La2Ag3AuGa4 (P-4m2, #115) by r2SCAN => states at the Fermi level per eV per atom of its element (La 5d) 1.14, states at the Fermi level per eV per atom of its element (La 4f) 0.11, states at the Fermi level per eV per atom of its element (Ag 4d) 0.097, states at the Fermi level per eV per atom of its element (Au 5d) 0.15, states at the Fermi level per eV per atom of its element (Ga 4s) 0.047, states at the Fermi level per eV per atom of its element (Ga 4p) 0.60
BaAg2ZnAl (Imm2) by r2SCAN => states at the Fermi level per eV per atom of its element (Ba 5d) 0.55, states at the Fermi level per eV per atom of its element (Ag 4d) 0.054, states at the Fermi level per eV per atom of its element (Zn 3d) 0.009, states at the Fermi level per eV per atom of its element (Al 3p) 1.03
LaMgGa (Pnma, #62) by r2SCAN => states at the Fermi level per eV per atom of its element (La 5d) 0.60, states at the Fermi level per eV per atom of its element (La 4f) 0.042, states at the Fermi level per eV per atom of its element (Ga 4s) 0.010, states at the Fermi level per eV per atom of its element (Ga 4p) 0.23
VMo5Al2 (P-4m2) by r2SCAN => states at the Fermi level per eV per atom of its element (V 3d) 0.51, states at the Fermi level per eV per atom of its element (Mo 4d) 0.34, states at the Fermi level per eV per atom of its element (Al 3p) 0.058